Simulation summary

formula	space group	system	theory	remark	energy relative to the ordered Pm structure [meV per atom]
ordered Sn<sub>0.25</sub>Ge<sub>0.75</sub>C	R-3m	-	DFT-PBE	-	22.80
NbTaO<sub>5</sub>	P1	ordered P1 structure with 67% unlike-atom pairs	DFT-HSE06	doubtful: it includes the strain energy of another functional's geometry	-11.07